DFT results

formula & symmetry & system & method & result \\
\hline
Co₄Fe₃Ge₃Ni₂ & P3̄m1 & on the lattice of Fe3Co4Ni2Si3 & DFT-PBE & average nearest-neighbor distance 2.418 angstrom; average distance from the Ge site to the atoms in its nearest-neighbour shell 2.560 angstrom \\
GaZr & P-6m2 & on the lattice of HfZr & DFT-PBE & average nearest-neighbor distance 3.163 angstrom; ⟨d⟩ from the Ga site to its 12 NNs 3.189 angstrom \\
Ca₂Pb₃Sb₂Sn & P4̄m2 & +2.25% shear strain between [110] and [001] & DFT-PBE & average nearest-neighbor distance 3.394 angstrom; smallest first-neighbour distance of tin 3.380 angstrom; distance from tin to the furthest atom in its first coordination sphere 3.510 angstrom \\
Ti3P2Te3 & P-62m & on the lattice of Ti3P2Se3 & DFT-PBE & average nearest-neighbor distance 2.539 angstrom; ⟨d⟩ from the Te site to its 3 NNs 2.513 angstrom \\
TlPbI3 & Cmcm & +4.5% shear strain between [001] and [100] & DFT-PBE & average nearest-neighbor distance 3.306 angstrom; smallest first-neighbour distance of iodine 3.255 angstrom; distance from iodine to the furthest atom in its first coordination sphere 3.488 angstrom \\
GeSn & Pm & +1.12% shear strain between [010] and [001] & DFT-PBEsol & average nearest-neighbor distance 2.605 angstrom; smallest first-neighbour distance of germanium 2.479 angstrom; distance from germanium to the furthest atom in its first coordination sphere 2.668 angstrom \\
SrCaCo2O5 & Pmmm & -2.4% biaxial strain in the (001) plane, other dimensions held & DFT-PBEsol & average nearest-neighbor distance 1.954 angstrom; smallest first-neighbour distance of oxygen 1.748 angstrom; distance from oxygen to the furthest atom in its first coordination sphere 1.969 angstrom \\
CoF₃ & R3̄c & +1.8% shear strain between [11-20] and [0001] & DFT-PBE & average nearest-neighbor distance 1.891 angstrom; smallest first-neighbour distance of cobalt 1.886 angstrom; distance from cobalt to the furthest atom in its first coordination sphere 1.902 angstrom \\